HSE06 gives oxygen on the arsenic site near the Al2O3/In0.5Ga0.5As(001) interface (As-terminated In0.5Ga0.5As) (4.4 Å into the In0.5Ga0.5As from interface 1, the upper As-terminated (001) face of In0.5Ga0.5As against Al2O3) (remark: one site in one model; shallow levels aren't counted; includes a wider rearrangement of the stack) an equilibrium trap charge state with the Fermi level at Ev of In0.5Ga0.5As of 1 e and a thermodynamically stable charge state at EF = E_CBM in In0.5Ga0.5As of -1 e.